Simulation summary

r²SCAN gives the (11-23) surface of trigonal Ti9O2N4 (No. 165) (top layer half a plane of O2N4, then 9 Ti) a specific surface energy of 2.10 J/m2.
r²SCAN gives the (112) surface of tetragonal AuCu3Ba2Sb4 (No. 115) (top layer CuSb, then Ba2CuAuSb2) a specific surface energy of 0.55 J/m2.
r²SCAN gives the (110) surface of cubic RhScTe (No. 216) (top layer RhScTe, then RhScTe) a specific surface energy of 1.08 J/m2.
r²SCAN gives the (10-1) surface of monoclinic Ir5Mn (No. 10) (top layer half a plane of Mn, then Ir) a specific surface energy of 2.59 J/m2.
r²SCAN predicts that the (001) surface of orthorhombic MoCa5N5 (No. 57) (top layer half a plane of Ca, then N, Ca2MoN3, N and 3 Ca) has a specific surface energy of 0.97 J/m2.
r²SCAN gives the (010) surface of La2ScAlS6 (P21/c) (ending in S over S and La) a specific surface energy of 0.67 J/m2.
r²SCAN gives the (101) surface of orthorhombic BaOHBr (No. 62) (top layer Br, then H) a specific surface energy of 0.24 J/m2.
r²SCAN predicts that the (010) surface of monoclinic Ta2CaO6 (No. 12) (top layer Ta2CaO6, then Ta2CaO6) has a specific surface energy of 1.13 J/m2.
r²SCAN predicts that the (010) surface of orthorhombic NiSi2P3 (No. 44) (top layer SiP, then NiP) has a specific surface energy of 0.99 J/m2.
r2SCAN+rVV10 gives the (10-11) surface of rhombohedral ZrSrAs2 (No. 166) (top layer half a plane of Sr, then As) a specific surface energy of 1.11 J/m2.
r2SCAN+rVV10 gives the (0001) surface of hexagonal GeSb2Te4 (R-3m) (ending in Te over Sb) a specific surface energy of 0.16 J/m2.
r²SCAN predicts that the (010) surface of orthorhombic Ag2Pd2Sr3Ge4 (No. 71) (top layer Ag2Pd2Sr3Ge4, then Ag2Pd2Sr3Ge4) has a specific surface energy of 0.88 J/m2.